Computed values

## trigonal Sn$_4$S$_3$Se$_2$Te$_3$ [P3m1]
r²SCAN+D3(BJ) results
lattice constant a: 3.864 Å
lattice parameter c: 25.20 Å

## trigonal scandium gallium nitride ScGaN$_2$ [P3m1], Si dopant on a Ga site, sublattice concentration 1/9
DFT (r2SCAN) results
lattice constant a: 3.375 Å
lattice parameter c: 5.245 Å
average distance from the impurity site to the 4 nearest atoms: 1.800 Å
volume change per atom: -0.266 %

## sillimanite (Al2SiO5) [Pnma], Au substituting for Al (4-fold site), 1 in 8
hybrid DFT (HSE06) results
lattice constant a: 7.533 Å
b lattice parameter: 5.792 Å
lattice parameter c: 7.728 Å
average distance from the impurity site to the 4 nearest atoms: 2.036 Å
volume change per atom: 1.444 %

## rhombohedral Sn$_2$Si$_7$C [R3m], N dopant on a C site, sublattice concentration 1/4
DFT (r2SCAN) results
lattice constant a: 3.876 Å
lattice parameter c: 47.59 Å
d$_{avg}$ (doped site to nearest atom): 1.818 Å
volume change per atom: 0.125 %

## rhombohedral hafnium indium nitride Hf$_2$InN [R$\bar{3}$m], O dopant on a N site, sublattice concentration 1/7
DFT (r2SCAN) results
lattice constant a: 3.224 Å
lattice parameter c: 22.35 Å
average distance from the impurity site to the 6 nearest atoms: 2.285 Å
volume change per atom: 0.057 %

## monoclinic Ga$_2$Al$_2$AsSb$_3$ [Pm]
DFT (r2SCAN) results
lattice constant a: 8.595 Å
b lattice parameter: 4.272 Å
lattice parameter c: 12.00 Å

## delafossite copper indium oxide
hybrid DFT (HSE06) results
lattice constant a: 3.310 Å
lattice parameter c: 17.34 Å
density: 6.368 g/cm3
average nearest-neighbour interatomic distance: 1.924 Å
average bond length from In to its 6 closest atoms: 2.182 Å
experiment: a = 3.292, c = 17.388 Å (delafossite)

## Ta2Sn4Pt2PSe15 [P3m1], far pair
r²SCAN+rVV10 results
lattice constant a: 7.453 Å
lattice parameter c: 23.64 Å
minimum distance between the two phosphorus atoms: 4.836 Å